Computed values

GGA-PBEsol gives ordered Ti0.5Hf0.5WN2 (Pmm2, orthorhombic) a volume per atom of 10.3 Å³ per atom. PET-MAD-S 1.6 (machine-learned potential) gives Sn7C (P-43m, cubic) (applied [001]–[110] shear of +3%) a lowest optical phonon frequency at Γ (imaginary shown as negative) of 49.98 1/cm.